Simulation summary

[r²SCAN] InNaS2 (No. 166): highest polar longitudinal frequency = 316 cm-1
[r²SCAN and r²SCAN+rVV10] TeOF2 (P21): highest polar longitudinal frequency = 819 cm-1
[r²SCAN] ilmenite-type Cl3MgNa: highest polar longitudinal frequency = 363 cm-1
[r²SCAN and r²SCAN+rVV10] stibnite-type Bi2S3: highest polar longitudinal frequency = 305 cm-1
[r²SCAN+U and HSE06] olivine AsLiNiO4: highest polar longitudinal frequency = 908 cm-1
[r²SCAN and r²SCAN+rVV10] SSi2Te3 (No. 8): highest polar longitudinal frequency = 522 cm-1
[r²SCAN] Ag4HgS7Si2 (No. 9): highest polar longitudinal frequency = 576 cm-1
[r²SCAN] CrO4Zn (No. 63): highest polar longitudinal frequency = 1025 cm-1
[r²SCAN+U and HSE06] F2V (No. 136): highest polar longitudinal frequency = 566 cm-1
[r²SCAN and HSE06] IrLu6O12 (No. 148): highest polar longitudinal frequency = 695 cm-1
[r²SCAN and HSE06] alpha-B3GdO6: highest polar longitudinal frequency = 1580 cm-1
[r²SCAN+U and HSE06] Mn3O8Sr2 (No. 12): highest polar longitudinal frequency = 718 cm-1
[r²SCAN+U] B2CoInO6 (No. 148): highest polar longitudinal frequency = 1375 cm-1
[r²SCAN+U and HSE06] O8P2SrV (No. 12): highest polar longitudinal frequency = 1197 cm-1
[r²SCAN] Ca2O6VY (No. 14): highest polar longitudinal frequency = 718 cm-1
[r²SCAN] Rb2Zn3O4 (C2/c): highest polar longitudinal frequency = 575 cm-1
[r²SCAN] zircon-type O4ScV: highest polar longitudinal frequency = 975 cm-1
[r²SCAN+U and HSE06] AuCrF6 (R-3): highest polar longitudinal frequency = 588 cm-1
[r²SCAN] Al5P3Se3 (No. 25): highest polar longitudinal frequency = 486 cm-1
[r²SCAN and r²SCAN+rVV10] CdHg2MgTe4 (No. 121): highest polar longitudinal frequency = 260 cm-1
[r²SCAN and r²SCAN+rVV10] CdMgSe2 (No. 122): highest polar longitudinal frequency = 317 cm-1
[r²SCAN] BGaMg2O5 (No. 55): highest polar longitudinal frequency = 1403 cm-1
[r²SCAN and r²SCAN+rVV10] GaPSe2S2 (P1): highest polar longitudinal frequency = 547 cm-1
[r²SCAN] polar Dion–Jacobson phase CsNb2NdO7: highest polar longitudinal frequency = 942 cm-1